{"formula": "amorphous multicomponent oxide with In, Ga and Zn cations in a mole ratio of 4:2:3", "case": "Zn atom (neighbours O at 1.91, 1.99, 2.00 and 2.03 Å; nearest metal Zn at 2.76 Å; 2.0 Å from the defect) at an O vacancy (charge +2; the missing O was bonded to 2 In, 1 Ga and 1 Zn; nearest metals Zn at 2.0 Å, In at 2.3 Å, In at 2.4 Å, Ga at 2.5 Å and Ga at 2.7 Å)", "xc": "r²SCAN ΔSCF", "remark": "not checked against measurements; a learned potential made the glass; without the cell's charged background, about 0.2 eV higher per unit of positive charge", "Zn 2p chemical shift in binding energy, referenced to the average of all Zn sites in the defect-free film [eV]": 0.46}
{"formula": "amorphous multicomponent oxide with In, Ga and Zn cations in a mole ratio of 2:1:3", "case": "Zn atom (neighbours O at 1.88 and 1.96 Å; H at 1.59 Å; nearest metal Zn at 2.66 Å; 1.59 Å from the defect) at an O vacancy holding two H (charge +2; as one H on metal and a hydroxyl; the missing O was bonded to 1 In and 2 Zn; nearest metals Zn at 1.9 Å, In at 2.2 Å, Zn at 2.4 Å, In at 3.1 Å and Zn at 3.6 Å)", "xc": "HSE06 ΔSCF on r²SCAN geometries", "remark": "not checked against measurements; a learned potential made the glass; without the cell's charged background, about 0.2 eV higher per unit of positive charge", "Zn 2p chemical shift in binding energy, referenced to the average of all Zn sites in the defect-free film [eV]": 1.25}